Computed values

## CrTa2Se2S4 (space group R3m, #160)
r2SCAN+rVV10 results
S 3p-band center vs. EF (occupied states): -3.36 eV

## GaTi5Se8 (space group P1, #1)
r²SCAN results
Se 4p-band center vs. EF (occupied states): -3.78 eV

## HgIn4As4Se (space group R3m, #160)
r2SCAN+rVV10 results
As 4s-band center vs. EF (occupied states): -10.70 eV
number of 4p electrons per arsenic atom in filled states: 3.8
As 4p-band center vs. EF (occupied states): -2.61 eV
number of 4p electrons per selenium atom in filled states: 4.9
Se 4p-band center vs. EF (occupied states): -2.69 eV

## Na3Mn2InSe6 (space group C2/m)
r²SCAN results
Se 4p-band center vs. EF (occupied states): -2.62 eV

## Tl2Mn2InSe6 (space group C2/m, #12)
r2SCAN+rVV10 results
In 5s-band center vs. EF (occupied states): -6.40 eV
number of 5p electrons per indium atom in filled states: 1.6
number of 4p electrons per selenium atom in filled states: 4.6
Se 4p-band center vs. EF (occupied states): -2.92 eV

## AgIn3Sn2S8 (space group R3m, #160)
r²SCAN results
Sn 5s-band center vs. EF (occupied states): -7.04 eV
number of 5p electrons per tin atom in filled states: 1.8
number of 3p electrons per sulfur atom in filled states: 4.7
S 3p-band center vs. EF (occupied states): -3.58 eV

## Hf2Zr4C3S3 (space group C2/c, #15)
r²SCAN results
S 3p-band center vs. EF (occupied states): -5.34 eV

## Ta3C2As (space group P6_3/mmc, #194)
r²SCAN results
As 4p-band center vs. EF (occupied states): -4.55 eV

## YScSb2 (space group Pmmn, #59)
r2SCAN+rVV10 results
Sb 5p-band center vs. EF (occupied states): -2.39 eV

## LaCuAs2 (space group I4/mmm, #139)
r²SCAN results
As 4s-band center vs. EF (occupied states): -10.70 eV
number of 4p electrons per arsenic atom in filled states: 3.7
As 4p-band center vs. EF (occupied states): -2.84 eV

## RbAgHfTeSeS (space group P2_1/m, #11)
r2SCAN+rVV10 results
Te 5s-band center vs. EF (occupied states): -11.64 eV
number of 5p electrons per tellurium atom in filled states: 4.7
Te 5p-band center vs. EF (occupied states): -2.95 eV
number of 4p electrons per selenium atom in filled states: 4.8
Se 4p-band center vs. EF (occupied states): -3.66 eV
number of 3p electrons per sulfur atom in filled states: 4.7

## Ag2BiTe3 (space group Cmcm, #63)
r2SCAN+rVV10 results
Te 5s-band center vs. EF (occupied states): -11.11 eV
number of 5p electrons per tellurium atom in filled states: 4.5
Te 5p-band center vs. EF (occupied states): -2.70 eV